When the (001) surface of CuZrF6 (C2/m) (slab thickness = 12.4 Å) is calculated with PBEsol+DMFT, the largest lasting moment of a d shell in the paramagnet is 0.975 μB and the largest instantaneous moment of a d shell is 0.990 μB. We ran PBEsol+DMFT on the (10-10) surface of Sc3Ru3Ge2Si (P-62m) (slab thickness = 6.0 Å) and found that its largest lasting moment of a d shell in the paramagnet is 0.181 μB, its largest instantaneous moment of a d shell is 1.467 μB and its mass enhancement of the quasiparticles is 1.129. When V4Pd4Ag3Au (C2) is calculated with PBEsol+DMFT, the largest lasting moment of a d shell in the paramagnet is 1.136 μB, the largest instantaneous moment of a d shell is 2.323 μB and the mass enhancement of the quasiparticles is 1.923. We ran PBEsol+DMFT on a Se dopant on a P site (SeP) in Pd5CdP (P4/mmm) (1 in every 4 substituted) and found that its largest lasting moment of a d shell in the paramagnet is 0.009 μB and its largest instantaneous moment of a d shell is 0.680 μB.